Calculated properties

amorphous HfO2, reaction Hf-O + HBr → Hf-Br + H-O of one molecule with one Hf-O bond, at one 2.21 Å bond picked as typical, with the attacked Hf bonded to 6 O, and the leaving O to 4 Hf at angles of 92°, 97° and 121° to the bond, in the product
functional: r²SCAN+rVV10
remark: a learned potential made the glass; other bonds change too; the molecule falls apart with no barrier
distance of the departing oxygen atom from the attacked hafnium atom: 4.01 Å
distance of the molecule's bromine atom from the attacked hafnium atom: 2.91 Å
separation between the incoming molecule's Br and the transferred H: 2.56 Å
distance between the leaving-group oxygen and the transferring hydrogen: 0.98 Å